Computed values

[r2SCAN+rVV10] La3MnGaSe7 (P63): avg. Bader charge (La) = 1.86 e, avg. Bader charge (Mn) = 1.11 e, avg. Bader charge (Ga) = 1.08 e, avg. Bader charge (Se) = -1.11 e
[r2SCAN meta-GGA] YPd3As2 (P-3m1): avg. Bader charge (Y) = 1.79 e, avg. Bader charge (Pd) = -0.26 e, avg. Bader charge (As) = -0.51 e
[r2SCAN+rVV10] KTlPbSe2 (C2/m, No. 12): avg. Bader charge (K) = 0.80 e, avg. Bader charge (Tl) = 0.42 e, avg. Bader charge (Pb) = 0.80 e, avg. Bader charge (Se) = -1.01 e
[r2SCAN meta-GGA] Sc2Ru5B2Sb (P4/mbm): avg. Bader charge (Sc) = 1.61 e, avg. Bader charge (Ru) = -0.56 e, avg. Bader charge (B) = -0.32 e, avg. Bader charge (Sb) = 0.23 e
[r2SCAN meta-GGA] PbMo6S8 (R-3): avg. Bader charge (Pb) = 1.20 e, avg. Bader charge (Mo) = 1.03 e, avg. Bader charge (S) = -0.92 e
[r2SCAN meta-GGA] YPt2In (P63/mmc): avg. Bader charge (Y) = 1.83 e, avg. Bader charge (Pt) = -1.23 e, avg. Bader charge (In) = 0.63 e
[r2SCAN+rVV10] CaAl2I8 (C2/m, No. 12): avg. Bader charge (Ca) = 1.52 e, avg. Bader charge (Al) = 2.19 e, avg. Bader charge (I) = -0.74 e
[r2SCAN meta-GGA] Ni6IrCu2 (C2/m): avg. Bader charge (Ni) = 0.06 e, avg. Bader charge (Ir) = -0.42 e, avg. Bader charge (Cu) = 0.04 e
[r2SCAN+rVV10] SnSb (Cmcm, No. 63): avg. Bader charge (Sn) = 0.22 e, avg. Bader charge (Sb) = -0.22 e
[r2SCAN+rVV10] C26H34Cl2N6O4 (P-1, No. 2): avg. Bader charge (C) = 0.18 e, avg. Bader charge (H) = 0.28 e, avg. Bader charge (O) = -1.25 e, avg. Bader charge (N) = -1.26 e, avg. Bader charge (Cl) = -0.77 e
[r2SCAN+rVV10] LaYTe2 (R-3m): avg. Bader charge (La) = 1.43 e, avg. Bader charge (Y) = 1.67 e, avg. Bader charge (Te) = -1.55 e
[r2SCAN meta-GGA] Y3RhAg2 (Cmmm, No. 65): avg. Bader charge (Y) = 1.60 e, avg. Bader charge (Rh) = -2.00 e, avg. Bader charge (Ag) = -1.40 e